Calculated properties

DFT (PBEsol) predicts that a substitutional phosphorus impurity at the sulfur site (PS) in a sheet of STa2 (1 in 8) has a calculated energy gap between occupied and unoccupied states of 0.000 eV.
rVV10 gives ordered Hf0.5Ti0.5S1.5Se0.5 [Cm] a calculated energy gap between occupied and unoccupied states of 0.099 eV.
LAK predicts that Mg substituting for Sn (site 6 of 6) in Si7GeSn6 [Imm2] (1 in 12) has a calculated energy gap between occupied and unoccupied states of 0.000 eV.
DFT (PBEsol) gives a substitutional palladium atom (PdGe) (site 1 of 2) in germanium-III (1 in 48) a calculated energy gap between occupied and unoccupied states of 0.000 eV.
HSEsol gives Mn substituting for Cd (next to 1 Se and 3 Te) in Cd2Hg2SeTe3 [Pm] (1 in 8) a calculated energy gap between occupied and unoccupied states of 0.155 eV, a M_tot per cell of 5 Bohr magnetons and a largest on-site spin moment of 4.522 Bohr magnetons.
HSE06 hybrid DFT gives a substitutional antimony impurity at the copper site (SbCu) in anti-ReO3 copper(I) nitride (1 in 24) a calculated energy gap between occupied and unoccupied states of 0.000 eV.
DD-r2SCANH gives a substitutional lithium impurity at the silicon site (LiSi) (site 4 of 8) in 24R-silicon carbide (12.5% Li) (remark: doubtful: the moment doesn't fit the electron count, so bands are partly filled on this k-mesh) a calculated energy gap between occupied and unoccupied states of 0.000 eV, a M_tot per cell of 0.722 Bohr magnetons and a largest on-site spin moment of 0.366 Bohr magnetons.
GAM predicts that N15OPd8 [R-3] (close pair) has a calculated energy gap between occupied and unoccupied states of 0.000 eV.
DFT-LDA gives K on the Rb site in CsRbOsO4 [I-4] (substituted fraction x = 1/4) a calculated energy gap between occupied and unoccupied states of 1.256 eV.
DFT-LDA gives Ga substituting for Ti in ScAgTiS4 [Imma] (1 in 4) a calculated energy gap between occupied and unoccupied states of 0.000 eV.
r2SCAN meta-GGA predicts that a neutral P-on-Ga antisite (site 2 of 3) in InGa3P3As [R3m] (32-atom cell) has a calculated energy gap between occupied and unoccupied states of 0.000 eV.
r2SCAN+D4 predicts that a neutral Se-on-Hg antisite (site 5 of 6) in Hg6ZnSe3Te4 [Cm] (42-atom cell) has a calculated energy gap between occupied and unoccupied states of 0.000 eV.
DFT (PBEsol) predicts that neutral zinc on the mercury site (ZnHg) (site 1 of 3) in ordered Cd0.2Hg0.6Zn0.2Se [Imm2] (30-atom cell) has a calculated energy gap between occupied and unoccupied states of 0.000 eV.
HSE06 hybrid DFT predicts that neutral interstitial hydrogen (H_{i}) in ordered PbSnSe0.5Te1.5 [R-3m] (32-atom cell) has a calculated energy gap between occupied and unoccupied states of 0.000 eV.
r2SCAN+rVV10 predicts that Ni substituting for Li in Li2CuAsS4 [I-42m] (1 in 8) (remark: doubtful) has a calculated energy gap between occupied and unoccupied states of 0.000 eV.
HSE06 hybrid DFT gives a substitutional vanadium impurity at the tantalum site in a sheet of TaTe2 (tantalum ditelluride) (1 in 12) a calculated energy gap between occupied and unoccupied states of 0.179 eV, a M_tot per cell of 11.95 Bohr magnetons and a largest on-site spin moment of 2.207 Bohr magnetons.
DSH gives a substitutional iron impurity at the manganese site (FeMn) in MnSe (manganese(II) selenide) [I-4m2] (1 in 16) a calculated energy gap between occupied and unoccupied states of 3.563 eV, a M_tot per cell of 1 Bohr magnetons and a largest on-site spin moment of 4.630 Bohr magnetons.
DFT-LDA gives a substitutional antimony impurity at the phosphorus site (SbP) (site 4 of 4) in GaIn2P3 [Pmm2] (1 in 12) a calculated energy gap between occupied and unoccupied states of 0.183 eV.
HSEsol gives a substitutional fluorine impurity at the oxygen site (FO) in NOP [Cc] (1 in 12) a calculated energy gap between occupied and unoccupied states of 2.718 eV, a M_tot per cell of 1 Bohr magnetons and a largest on-site spin moment of 0.290 Bohr magnetons.
DD-RSH-CAM predicts that Hg substituting for Ag in KAgF4 [I4/mcm] (1 in 4) has a calculated energy gap between occupied and unoccupied states of 6.207 eV, a M_tot per cell of 1 Bohr magnetons and a largest on-site spin moment of 0.276 Bohr magnetons.
r2SCAN meta-GGA gives P substituting for In in wurtzite InN [P63mc] (1 in 24) a calculated energy gap between occupied and unoccupied states of 0.000 eV.
r2SCAN+D3(BJ) predicts that a substitutional vanadium impurity at the zinc site in Cu2GeTe4Zn [I-42m] (1 in 5) (remark: doubtful: the moment doesn't fit the electron count, so bands are partly filled on this k-mesh) has a calculated energy gap between occupied and unoccupied states of 0.000 eV.
LC-ωPBE gives As substituting for O in delafossite ScCuO2 [R-3m] (12.5% As) a calculated energy gap between occupied and unoccupied states of 5.255 eV, a M_tot per cell of 1 Bohr magnetons and a largest on-site spin moment of 0.322 Bohr magnetons.
DSH predicts that a substitutional arsenic impurity at the selenium site (AsSe) (next to 2 Al) in AlLaSe3 [C2/m] (1 in 18) has a calculated energy gap between occupied and unoccupied states of 1.307 eV, a M_tot per cell of 1 Bohr magnetons and a largest on-site spin moment of 0.296 Bohr magnetons.
DFT (PBEsol) gives ordered Hg0.6Zn0.4Te [F222] a calculated energy gap between occupied and unoccupied states of 0.000 eV.
revTPSS predicts that Al3As4In3Sb2 [Cm] has a calculated energy gap between occupied and unoccupied states of 0.147 eV.
DFT (PBEsol) predicts that SrZnBiSb [C2/m] has a calculated energy gap between occupied and unoccupied states of 0.000 eV.
DFT (PBEsol) gives a substitutional phosphorus impurity at the selenium site (PSe) (next to 3 Zr) in ordered Hf0.5Zr0.5SSe [P2/m] (1 in 8) a calculated energy gap between occupied and unoccupied states of 0.000 eV.
HSE06 hybrid DFT gives a substitutional chromium impurity at the indium site (CrIn) (site 1 of 2) in ε-indium monoselenide [P-6m2] (25% Cr) (remark: doubtful: the moment doesn't fit the electron count, so bands are partly filled on this k-mesh) a calculated energy gap between occupied and unoccupied states of 0.000 eV, a M_tot per cell of 3.875 Bohr magnetons and a largest on-site spin moment of 3.531 Bohr magnetons.
rev-vdW-DF2 gives Pd substituting for Sb (6-fold site) in Sb4Te3 [R-3m] (1 in 16) a calculated energy gap between occupied and unoccupied states of 0.000 eV.
DD-RSH-CAM gives the neutral fluorine vacancy (VF) (site 6 of 6) in F6HSnTl [P1] (36-atom cell) a calculated energy gap between occupied and unoccupied states of 4.219 eV, a M_tot per cell of 1 Bohr magnetons and a largest on-site spin moment of 0.210 Bohr magnetons.
DFT-LDA predicts that the neutral gallium vacancy (VGa) (site 3 of 3) in AlAs7Ga6 [Imm2] (28-atom cell) has a calculated energy gap between occupied and unoccupied states of 0.000 eV.